With r2SCAN+rVV10 with HSE06 band edges, we obtain for cubic YB12(110) on top of orthorhombic YCrO3(100) (remark: this method failed a lab check: a barrier's change between two metals on one substrate) an electron Schottky barrier of 1.49 eV and a hole Schottky barrier of 2.94 eV.
Calculations on orthorhombic RuB2(100) on top of cubic ZrO2(111) with r2SCAN+rVV10 with HSE06 band edges (remark: this method failed a lab check: a barrier's change between two metals on one substrate) yield an electron Schottky barrier of 1.33 eV and a hole Schottky barrier of 3.67 eV.
With r2SCAN+rVV10 with HSE06 band edges, we obtain for hexagonal V2AlC(0001) on top of hexagonal PbI2(0001) [4H polytype] (remark: this method failed a lab check: a barrier's change between two metals on one substrate) an electron Schottky barrier of 0.495 eV and a hole Schottky barrier of 1.70 eV.
With r2SCAN with HSE06 band edges, we obtain for Ru on InAlAs2(110) (remark: this method failed a lab check: a barrier's change between two contacts on one III–V crystal; this method failed a lab check: a barrier's change between two nitrides or other such compounds on Si or Ge) an electron Schottky barrier of 0.202 eV and a hole Schottky barrier of 1.16 eV.
With r2SCAN+rVV10 with HSE06 band edges, we obtain for ML WSi2N4 in contact with Rh(111) (remark: this method failed a lab check: a barrier's change between two contacts, against spectra) an electron Schottky barrier of 1.37 eV and a hole Schottky barrier of 1.32 eV.
Calculations on cubic Cu(110) on top of tetragonal AgGaSe2(101) with r2SCAN+rVV10 with HSE06 band edges (remark: this method failed a lab check: a barrier's change between two metals on one substrate) yield an electron Schottky barrier of 0.176 eV and a hole Schottky barrier of 1.21 eV.
Calculations on the NiAl(110)/ZrO2(001) (tetragonal zirconia structure) interface with r2SCAN+rVV10 with HSE06 band edges yield an electron Schottky barrier of 1.03 eV.
With r2SCAN+rVV10 with HSE06 band edges, we obtain for cubic Ag(110) on top of monoclinic Ca3WO6(010), coincidence cell 3 (remark: this method failed a lab check: a barrier's change between two metals on one substrate) an electron Schottky barrier of 0.769 eV and a hole Schottky barrier of 3.85 eV.
With r2SCAN+rVV10 with HSE06 band edges, we obtain for orthorhombic PdSi(011) on top of tetragonal ZnF2(101) (remark: this method failed a lab check: a barrier's change between two metals on one substrate) an electron Schottky barrier of 0.715 eV and a hole Schottky barrier of 5.44 eV.
Calculations on tetragonal TiAl(110) on top of orthorhombic Ba3P4(110) with r2SCAN+rVV10 with HSE06 band edges (remark: this method failed a lab check: a barrier's change between two metals on one substrate) yield an electron Schottky barrier of 0.390 eV and a hole Schottky barrier of 0.680 eV.
With r2SCAN+rVV10 with HSE06 band edges, we obtain for cubic TbMg(100) on top of hexagonal ZnS(10-10) [4H polytype] (remark: this method failed a lab check: a barrier's change between two metals on one substrate; 4f levels left out) an electron Schottky barrier of 0.692 eV and a hole Schottky barrier of 2.75 eV.
With r2SCAN+rVV10 with HSE06 band edges, we obtain for P-3m1 Ta2C(0001) on R3m InSe(0001), fit 2 (remark: this method failed a lab check: a barrier's change between two metals on one substrate) an electron Schottky barrier of 0.757 eV and a hole Schottky barrier of 0.367 eV.
Calculations on tetragonal In(101) on top of cubic La2O3(110) with r2SCAN+rVV10 with HSE06 band edges (remark: this method failed a lab check: a barrier's change between two metals on one substrate) yield an electron Schottky barrier of 1.55 eV and a hole Schottky barrier of 3.36 eV.
With r2SCAN+rVV10 with HSE06 band edges, we obtain for cubic NbN(100) on top of tetragonal LaOCl(001) (remark: this method failed a lab check: a barrier's change between two metals on one substrate) an electron Schottky barrier of 0.769 eV and a hole Schottky barrier of 4.83 eV.
Calculations on I41/amd Sn(110) on P213 FeSi(110) with r2SCAN+rVV10 with HSE06 band edges (remark: this method failed a lab check: a barrier's change between two metals on one substrate) yield an electron Schottky barrier of 0.783 eV and a hole Schottky barrier of 0.673 eV.
With r2SCAN+rVV10 with HSE06 band edges, we obtain for tetragonal TiAl(101) on top of cubic BaSe(100) (remark: this method failed a lab check: a barrier's change between two metals on one substrate) an electron Schottky barrier of 0.210 eV and a hole Schottky barrier of 2.46 eV.
With r2SCAN+rVV10 with HSE06 band edges, we obtain for cubic NiSi2(111) on top of cubic C(111) (remark: this method failed a lab check: a barrier's change between two metals on one substrate) an electron Schottky barrier of 4.31 eV and a hole Schottky barrier of 0.994 eV.
With r2SCAN+rVV10 with HSE06 band edges, we obtain for hexagonal Ti2GaN(0001) on top of tetragonal CdAs2(100) (remark: this method failed a lab check: a barrier's change between two metals on one substrate) an electron Schottky barrier of -0.140 eV and a hole Schottky barrier of 1.05 eV.
Calculations on tetragonal In(110) on top of tetragonal TeO2(101) with r2SCAN+rVV10 with HSE06 band edges (remark: this method failed a lab check: a barrier's change between two metals on one substrate) yield an electron Schottky barrier of 1.47 eV and a hole Schottky barrier of 2.66 eV.
With r2SCAN+rVV10 with HSE06 band edges, we obtain for cubic Co(100) on top of cubic SrN2O6(100), coincidence cell 2 (remark: this method failed a lab check: a barrier's change between two metals on one substrate) an electron Schottky barrier of 0.722 eV and a hole Schottky barrier of 5.06 eV.
With r2SCAN+rVV10 with HSE06 band edges, we obtain for Fm-3m Al(100) on F-43m TiPtGe(100) (remark: this method failed a lab check: a barrier's change between two metals on one substrate) an electron Schottky barrier of 0.918 eV and a hole Schottky barrier of 0.586 eV.
Calculations on trigonal PtTe2(0001) on top of orthorhombic Ag2BaSnS4(010) with r2SCAN+rVV10 with HSE06 band edges (remark: this method failed a lab check: a barrier's change between two metals on one substrate) yield an electron Schottky barrier of 0.547 eV and a hole Schottky barrier of 0.773 eV.
Calculations on orthorhombic Ru5Si3(100) on top of monoclinic B4C(010) with r2SCAN+rVV10 with HSE06 band edges (remark: this method failed a lab check: a barrier's change between two metals on one substrate) yield an electron Schottky barrier of 2.37 eV and a hole Schottky barrier of 1.42 eV.
Calculations on monolayer WSSe (S side down) on Zn(10-10) with r2SCAN+rVV10 with HSE06 band edges (remark: this method failed a lab check: a barrier's change between two contacts, against spectra) yield an electron Schottky barrier of 0.499 eV and a hole Schottky barrier of 1.43 eV.
Calculations on cubic Au(111) on top of orthorhombic Li2PdO2(011) with r2SCAN+rVV10 with HSE06 band edges (remark: this method failed a lab check: a barrier's change between two metals on one substrate) yield an electron Schottky barrier of 1.59 eV and a hole Schottky barrier of 1.65 eV.
Calculations on rhombohedral Y2C(10-14) on top of orthorhombic ScAlN2(010) [wurtzite (10-10)] with r2SCAN+rVV10 with HSE06 band edges (remark: this method failed a lab check: a barrier's change between two metals on one substrate) yield an electron Schottky barrier of 1.08 eV and a hole Schottky barrier of 3.13 eV.
Calculations on tetragonal Y2BiO2(103) on top of cubic MgO(100) with r2SCAN+rVV10 with HSE06 band edges (remark: this method failed a lab check: a barrier's change between two metals on one substrate) yield an electron Schottky barrier of 3.05 eV and a hole Schottky barrier of 3.65 eV.
With r2SCAN+rVV10 with HSE06 band edges, we obtain for Sn(100) on Nb2O5(111) (B-type pentoxide structure) an electron Schottky barrier of 0.622 eV.
With r2SCAN with HSE06 band edges, we obtain for MnSi on Si(111) an electron Schottky barrier of 0.417 eV and a hole Schottky barrier of 0.702 eV. Experiment gives MnSi on Si a Schottky barrier for electrons of 0.76 eV (n-type Si).
With r2SCAN+rVV10 with HSE06 band edges, we obtain for cubic LaH2(110) on top of tetragonal ZnGeAs2(110) (remark: this method failed a lab check: a barrier's change between two metals on one substrate) an electron Schottky barrier of 0.304 eV and a hole Schottky barrier of 0.717 eV.
Calculations on Fm-3m Au(111) on C2/c BiO2(100) with r2SCAN+rVV10 with HSE06 band edges (remark: this method failed a lab check: a barrier's change between two metals on one substrate) yield an electron Schottky barrier of 0.334 eV and a hole Schottky barrier of 1.97 eV.
With r2SCAN+rVV10 with HSE06 band edges, we obtain for orthorhombic TiSi(001) on top of hexagonal LiO(10-10) (remark: this method failed a lab check: a barrier's change between two metals on one substrate) an electron Schottky barrier of 2.44 eV and a hole Schottky barrier of 1.93 eV.